With r2SCAN, we obtain for an O vacancy with added N near the interface of amorphous HfO2 on amorphous In2O3 (1.0 Å into the amorphous HfO2 from interface 1) (remark: one site in one model; a metastable level in HSE06; includes a wider rearrangement of the stack; the same calculation in HSE06 missed its lab check) a (+4/+3) charge transition level above the VBM of amorphous In2O3 of 1.11 eV and a (+3/+2) charge transition level above the VBM of amorphous In2O3 of 0.91 eV.